Computed values

compound  symmetry  case  method  remark  energy of formation [eV per atom]
Ba4CuAgSc2O8  I4/mmm  -  SOGGA  doubtful: it includes the strain energy of another functional's geometry  -1.9
GaBN2  R3m  -  DFT-LDA  doubtful: it includes the strain energy of another functional's geometry  -0.8
Ga2Y3N5  C2/m  -  DFT (PBEsol)  -  -1.1
LaTaN2O  Fmmm  started as C2/m  DFT (PBEsol)  -  -2.1
Cd2NF  I41/amd  -  r2SCAN+D3(BJ)  -  -0.7
La4N2O3  C2/m  -  DFT (PBEsol)  -  -2.5
C4H12AuN2O6  C2/c  -  vdW-DF-cx  doubtful: it includes the strain energy of another functional's geometry  -0.6
Nb5CN4  R-3m  -  DFT (r2SCAN)  -  -1.0
MgCu4In  F-43m  -  r2SCAN-L  doubtful: it includes the strain energy of another functional's geometry  -0.1
Hf2Ni2GaBi  P-4m2  -  SCAN  doubtful: it includes the strain energy of another functional's geometry  -0.6
BaPtGe2  R-3m  -  rSCAN  doubtful: it includes the strain energy of another functional's geometry  -0.7
Fe2Sb3  R-3c  -  hybrid DFT (HSE06)  doubtful  0.1